Computed values

| Crystal | Symmetry | System | Functional | Remark | Result |
|---|---|---|---|---|---|
| CH3C(CH2)NH2* → CH3C(CH)NH2* + H* on Rh(111) | - | - | rev-vdW-DF2 | - | C-H distance in the transition state (breaking bond) 1.57 Å; magnitude of the transition state's imaginary frequency (rigid slab) 799 cm-1; net Bader charge on the adsorbate in the transition state -0.06 e; zero-point correction to the forward barrier -0.15 eV |
| amorphous oxide of In and Ga in the atomic ratio 1:1 | - | In atom (bonded to 5 O; 2.65 Å from the defect) at interstitial H (charge +1; as a hydroxyl; nearest metals In at 2.7 Å, Ga at 2.7 Å, In at 2.7 Å, Ga at 2.8 Å and In at 2.9 Å) | r2SCAN | such values missed their lab check, which had only other elements; a learned potential made the glass; includes a lasting rearrangement of the glass; the sign means little, as η is near 1 | quadrupole coupling C_Q of ¹¹⁵In 177 MHz; field-gradient asymmetry η 0.95 |
| manganese cluster (n = 4) on a bare TiN(111) substrate with an titanium-terminated surface | - | lowest-energy 3D or upright configuration | PBEsol | the slab's magnetism may be an artefact | shortest Mn-Mn distance within the cluster 2.36 Å; shortest distance to a surface Ti atom 2.57 Å; net Bader charge on the cluster -1.46 e; net Hirshfeld spin moment on the cluster 6.1 μB; adhesion energy against the free cluster frozen in this shape (positive if bound) 8.75 eV |
| isolated neutral N–Si atom pair | - | lowest state found, V(r)/(Z_1Z_2e²/4πε_0r) | scalar-relativistic r²SCAN | not checked against measurements; the basis may hold a barely bound electron too tightly | screening function (0.15 Å apart) 0.413 |
| RuAl | Pm-3m | step along [001] on the (110) surface, unreconstructed, one layer high, from the vicinal (320) surface with terraces 10.5 Å wide, second lowest-energy edge termination in PBEsol at midway chemical potentials, whose least coordinated atom is Ru with 8 neighbours, with 0.5 fewer Al atoms per period than the crystal and its terraces would have | RPBE on rescaled PBEsol geometries | such dipoles came out smaller than the few measured ones | step dipole moment per period (positive if it lowers the work function) 0.169 D |
| hydroxylated hexagonal La2O3(0001) (10.0 OH/nm²) | - | inhibitor layer of aniline (bound by aniline + OH* → C6H6N* + H2O), cell footprint 1.20 nm² | r²SCAN+rVV10 | this method missed its lab check on layers' densities and losses; sensitive to the site; the slab has a lower form | reaction energy per added molecule (from 0 to 0.8 per nm²) 0.17 eV; reaction energy per added molecule (from 0.8 to 1.7 per nm²) 0.31 eV; reaction energy per added molecule (from 1.7 to 2.5 per nm²) 0.29 eV |
| otherwise clean Si(001)-2×1 | - | band of the Ge-H stretch of GeH bonded to Ge and two Si (2 modes per cell) at the reacting site before the step H* + H* → H2(g) (at the two atoms of one dimer (Ge-H and Ge-H)), 2.4 nm² cell | rev-vdW-DF2 | - | mean length of the stretching bonds 1.553 Å |
| wurtzite AlN | P63mc | B on Al's site next to C on N's site, in its lowest form at each charge | r2SCAN | not checked against measurements | relaxation volume (charge 0) -6.3 Å³; slope of the formation energy with tensile biaxial strain in the (001) plane (charge 0) 79 meV/%; slope of the formation energy with tensile strain under uniaxial stress along [100] (charge 0, minimum over orientations) 23 meV/%; slope of the formation energy with tensile strain under uniaxial stress along [100] (charge 0, maximum over orientations) 32 meV/% |
| the gas-phase dissociative electron attachment e⁻ + TiCl3(NC4H8) → TiCl2(NC4H8)⁻ + Cl | - | ligand: pyrrolidino | r²SCAN-D4//ωB97X-D3(BJ) | not checked against measurements | thermochemical threshold energy at 0 K 3.37 eV |
| hafnium zirconate | Pc, No. 7 | Si_Hf-C_O pair, ordered phase of the alloy, minimum-energy defect configuration at each q | r2SCAN | not checked against measurements | relaxation volume (charge -2, Fermi level at the valence band top) 9.3 Å³; relaxation volume (charge -2, Fermi level at the conduction band bottom) 5.2 Å³; slope of the formation energy with tensile biaxial strain in the (001) plane (charge -2, Fermi level at the valence band top) -191 meV/%; slope of the formation energy with tensile strain under uniaxial stress along [100] (charge -2, Fermi level at the valence band top) -23 meV/% |
| H diffusion into the stepped Mo(321) surface | - | 1.8 × 10¹⁴ H atoms/cm², migration from the most favorable site no deeper than 2.15 Å to the most favorable one 2.15–4.3 Å deep | rev-vdW-DF2 | - | overall barrier (without zero-point energy) 0.23 eV; zero-point correction to the barrier -0.04 eV; rate prefactor (300 °C) 1.1e+13 s⁻¹ |
| α-cristobalite SiO2(101) with a single-silanol density of 4.9 nm⁻² | - | band of the bend of OH bonded to Si (one mode per cell) at the reacting site after the step O-H* + GaMe3 → O-GaMe2* + CH4, cell covering 1.6 square nanometres | r²SCAN+rVV10 | not checked against measurements; the product may have lower forms | infrared intensity (per cell, field normal to the surface) 3.5 km/mol |
| amorphous multicomponent oxide with In, Ga and Zn cations in a mole ratio of 4:1:1 | - | In atom (bonded to 6 O; 2.11 Å from the defect) at an O vacancy (charge +2; the missing O was bonded to 3 In and 1 Ga; nearest metals Ga at 1.6 Å, In at 2.1 Å, In at 2.5 Å, In at 2.8 Å and In at 3.3 Å) | r2SCAN | not checked against measurements; a learned potential made the glass; without the cell's charged background, about 0.2 eV higher per unit of positive charge; with the core hole its sign may differ | initial-state In 1s binding-energy shift (relative to its element's mean in the defect-free film) 0.40 eV; initial-state In 1s binding-energy shift (relative to the same atom without the defect) -0.18 eV |
| SrAu2 | Imma, No. 74 | r2SCAN-relaxed structure, a < b < c | HSE06 + Boltzmann transport with a constant relaxation time | the same calculation in r2SCAN missed its lab check on Hall coefficients for a constant mean free path | ordinary weak-field Hall coefficient at 295 K (negative if electron-like) (field along a) -3.65 ×10⁻¹⁰ m³/C; ordinary weak-field Hall coefficient at 295 K (negative if electron-like) (field along b) -0.711 ×10⁻¹⁰ m³/C; ordinary weak-field Hall coefficient at 295 K (negative if electron-like) (field along c) -2.45 ×10⁻¹⁰ m³/C; ordinary weak-field Hall coefficient at 295 K (negative if electron-like) (averaged over directions) -2.27 ×10⁻¹⁰ m³/C |
| amorphous multicomponent oxide with In, Ga and Zn cations in a mole ratio of 2:2:1 | - | Ga atom (bonded to 4 O; 2.29 Å from the defect) at interstitial H (charge -1; as a hydroxyl; nearest metals Ga at 2.3 Å, In at 2.6 Å, In at 2.7 Å, Ga at 2.7 Å and In at 2.9 Å) | r2SCAN | not checked against measurements; a learned potential made the glass; the structure isn't a minimum in HSE06; metals trap two of the electrons, and in HSE06 such forms are almost never as stable as charge +1; without the cell's charged background, about 0.2 eV higher per unit of positive charge; with the core hole its sign may differ | initial-state Ga 1s binding-energy shift (relative to its element's mean in the defect-free film) 0.18 eV; initial-state Ga 1s binding-energy shift (relative to the same atom without the defect) 0.14 eV |
| gaseous pentamethoxotantalum (Ta(OMe)5) | - | O atom (bonded to C and Ta; one of 5 alike), isolated, in vacuum | r²SCAN ΔSCF on r²SCAN+rVV10 geometries | its lab check passed, but lacked some of these elements | core-level O 1s binding energy (from the vacuum level, calibrated to one measured line) 536.99 eV; core-level O 1s binding-energy shift (relative to O bonded to 2 H in gaseous H2O) -2.91 eV; initial-state part of the O 1s shift (relative to O bonded to 2 H in gaseous H2O) -0.42 eV; final-state (screening) part of the O 1s shift (relative to O bonded to 2 H in gaseous H2O) -2.49 eV |
| hydrogen-covered Si0.5Ge0.5 (001) surface with 2×1 periodicity, apart from the reaction site, with in-plane lattice constrained to silicon (ε = −2.0%) | - | reaction SiHCl3(g) → SiHCl2* + Cl* (dissociative adsorption; SiHCl2 goes to the Ge atom and Cl to the Si atom) at the two atoms of one dimer (bare Si and bare Ge), cell cross-section 2.36 nm² parallel to the surface | r²SCAN+rVV10 | not checked against measurements; one random arrangement of the alloy | adsorption energy before reaction (negative if bound) -0.42 eV; reaction energy (from the separated reactants to the product) -2.15 eV |
| LiIr | P-6m2 | - | PBEsol | not checked against measurements | electron-phonon coupling constant λ 0.328; transport electron-phonon coupling constant λ_tr (along a) 0.491; transport electron-phonon coupling constant λ_tr (along c) 0.395; logarithmic average phonon energy ω_log 14.5 meV |
| beta-trisilicon tetranitride | - | V_N-P_Si pair, charge -3, spin 1/2, on the N site with 3 Si at a mean 1.74 Å, about Cs symmetry, nucleus: Si with 4 N at 1.63 to 1.78 Å, 4.07 Å from the atom with the most spin | PBEsol on HSE06 geometries | its atoms moved far from the named sites; the isotropic part lacks core polarization | isotropic ²⁹Si hyperfine coupling a -27.8 MHz; axial ²⁹Si hyperfine coupling b (A∥ = a + 2b) -2.48 MHz |
| formation of [VO2(H3SiO4)(OH)]⁻ and H2O from [VO2(OH)2]⁻ and H4SiO4 in aqueous media | - | ligand, in any protonation state: silicate | PBE0-D3(BJ)/SMD//B3LYP-D4 with 12 explicit outer waters | not checked against measurements, and ωB97M-V/SMD's mean absolute error on binding constants is 1.8 log units | log10 of the equilibrium constant at 25 °C 2.9 |
| dissociative ionization of gas-phase WCl4Br by electron impact to give WCl3Br⁺ + Cl + 2e⁻ | - | - | r²SCAN-D4//ωB97X-D3(BJ) | not checked against measurements | thermochemical threshold energy at 0 K 10.78 eV |
| In,Nb-codoped polar orthorhombic ZrO2 (Pca2₁) with 12.5% In and 12.5% Nb on the cation sites | - | fully relaxed, one Zr24In4Nb4O64 special quasirandom structure (SQS), single-domain, x_1 along the long axis and x_3 along P, with P referenced to fluorite | PBEsol | not checked against measurements | piezoelectric constant d33 -2.7 pm/V; piezoelectric constant d31 -7.1 pm/V; piezoelectric constant d32 -2.4 pm/V; piezoelectric constant d15 -5.4 pm/V; piezoelectric constant d24 10.2 pm/V; piezoelectric constant d33,f of a clamped film (along c) -5.34 pm/V |
| 4H-carborundum | P63mc, No. 186 | V_Si-O_C pair, at the h site of C and the k site of Si, spin moment 1 μB in charge state -1 and 0 μB in charge state -2 | r²SCAN + one-dimensional multiphonon theory with HSE06 coupling | the carrier changes its orbital on the way; such values missed their lab check badly, and real capture can be far faster | direct multiphonon capture cross-section at 300 K (electron capture at charge -1) 5.1e-19 cm² |
| gaseous MoCl2(CO)⁻ | - | quartet, anion of: carbonyldichloromolybdenum | B2GP-PLYP-D3(BJ)//ωB97X-D3(BJ) | - | electronic energy of the doublet relative to the quartet 0.02 eV |
| C at a subsurface interstitial site of the Al/Rh-terminated RhAl(110) surface | - | most stable subsurface site at depths of 2.15 to 4.3 Å, 1.3 C per nm² | rev-vdW-DF2 | - | height of C above the clean surface's top atoms -3.18 Å; distance from C to the nearest Al 1.89 Å; distance from C to the nearest Rh 2.09 Å; Bader charge of C -1.53 e |
| single Sb impurity in porous organosilicate glass (SiCOH) with methyl groups numbering two-thirds of the Si atoms | - | charge state 0, ground-state site in each structural model, averaged over models | r2SCAN | this method missed its lab check; the glass is a bond-switching model | distance from Sb to its nearest atom 2.02 Å |
| gaseous GeF3(thf) | - | name: trifluoro(tetrahydrofuran)germanium | ωB97M-V//ωB97X-D3(BJ) | not checked against measurements | adiabatic electron affinity (the anion is in loosely held pieces) 3.65 eV |
| gaseous Hf(tBu)(OMe)3 | - | name: (tert-butyl)trimethoxohafnium | binary-encounter-Bethe (BEB) theory on Hartree-Fock orbitals with an ωB97M-V threshold | not checked against measurements; Hartree-Fock's electronic state may differ from DFT's | electron-impact ionization rate coefficient (Maxwellian electrons, kT = 2 eV) 7.3e-16 m³/s; electron-impact ionization rate coefficient (Maxwellian electrons, kT = 3 eV) 5.2e-15 m³/s; electron-impact ionization rate coefficient (Maxwellian electrons, kT = 5 eV) 3.3e-14 m³/s; electron-impact ionization rate coefficient (Maxwellian electrons, kT = 10 eV) 1.8e-13 m³/s |
| the reaction CHCHCHCHCH* → CHCHCHCHC* + H* on Ru(0001) | - | - | rev-vdW-DF2 | - | C-H distance in the transition state (breaking bond) 1.54 Å; magnitude of the transition state's imaginary frequency (rigid slab) 760 cm-1; net Bader charge on the adsorbate in the transition state -0.87 e; zero-point correction to the forward barrier -0.09 eV |
| formation of cyclo[C(CHCH3)CCHCHCH]* and H* from cyclo[C(CHCH3)CHCHCHCH]* on the NiSi(111) facet with Ni/Si termination | - | - | RPBE//rev-vdW-DF2 | not checked against measurements | reaction energy (each species adsorbed separately) -0.21 eV |
| gaseous Ru(CO)(N2) | - | name: carbonyl(dinitrogen)ruthenium | ωB97M-V without VV10//ωB97X-D3(BJ) | - | dipole moment 2.36 D |
| hexagonal gallium mononitride | - | As_Ga, charge +1, spin 1/2, about C3v symmetry, nucleus: Ga with 4 N at 1.93 to 2.01 Å, 3.86 Å from the atom with the most spin, mean of 6 alike | HSE06 | this charge is never the stable one | quadrupole coupling eQVzz/h of ⁶⁹Ga 18.4 MHz; field-gradient asymmetry η 0.20; net spin on the atom (in its Voronoi cell) 0.000 electrons; net s spin on the atom (in its PAW sphere) -0.001 electrons; net p spin on the atom (in its PAW sphere) -0.001 electrons |